Calculated properties

According to r²SCAN, V-doped ZnO (P63mc, 6.25% of Zn sites substituted, 2.6×10²¹ cm⁻³) (periodically repeated neutral dopants, lattice constants fixed at the undoped r2SCAN values, no SOC) (remark: not checked against measurements) has a mean energy of the third-lowest majority-spin V d level in the conduction band (above the valence band edge) of 3.74 eV, a bottom of the third-lowest majority-spin V d level in the conduction band (above the valence band edge) of 3.59 eV, a top of the third-lowest majority-spin V d level in the conduction band (above the valence band edge) of 4.05 eV, a filling of the third-lowest majority-spin V d level in the conduction band of 0.0 % and a share on V of the third-lowest majority-spin V d level in the conduction band of 71 %.